| formula | case | theory | remark | result |
|---|---|---|---|---|
| pristine W(110) | surface W atom (bonded to 10 W, and to 2 C of the adsorbate; 0.2 Å above the adsorbate-free surface's top heavy atom; one of 2 alike) beside intact adsorbed MgCp2, adsorbed at a surface density of 0.88 × 10¹⁴ per cm² | PBEsol ΔSCF on r²SCAN+rVV10 geometries | its lab check passed, but had no case like this; partly dissociated, with a bond stretched by over 18% | W 4f7/2 core-level binding energy relative to EF (calibrated against one experimental peak) 31.32 eV; W 4f7/2 binding energy shift relative to the substrate peak -0.07 eV |
| HfO2(-111) (monoclinic, clean surface) | W atom (in F4W; bonded to 4 F, and to 2 O of the surface) of the adsorbed product of the step WF5* → WF4* + F* (earlier: WF6 dissociates at its bond to F), adsorbed at a surface density of 0.76 × 10¹⁴ per cm² | r²SCAN ΔSCF on r²SCAN+rVV10 geometries | its lab check passed, but had no case like this; its calibration, in a metal, may not carry over; the product may have lower forms; less sure, as electrons probably drifted into a level that the hole pulls down; less sure for a transition metal in a compound | W 4f7/2 binding energy (referenced to the vacuum level of the adsorbate-free surface, calibrated to one measured line) 41.68 eV |
| W(110)/m-HfO2(010)/W(110) (+5.6 O/nm²) | W atom (bonded to 1 C at 2.03 Å, 1 O at 2.55 Å and 9 W at 2.65 to 3.19 Å; bonded to the added C; in the electrode's outer plane) at C on O's site (1.5 Å outside the electrode's outer plane) in a stack | LAK ΔSCF on r²SCAN geometries | atoms' shifts narrowly missed their lab check; one small model of the interface | Fermi-level-referenced W 4f7/2 binding energy (calibrated with one measured line) 31.04 eV; ΔBE of W 4f (reference: mean line inside the electrode, defect absent) -0.12 eV |